First-principles data

At the r2SCAN level, FeCo3 in Fm-3m shows an average Bader charge of Fe of 0.25 e and an average Bader charge of Co of -0.08 e.
According to r2SCAN, BaMg4Si2 in Cmmm, orthorhombic has an average Bader charge of Ba of 1.17 e, an average Bader charge of Mg of 0.84 e and an average Bader charge of Si of -2.26 e.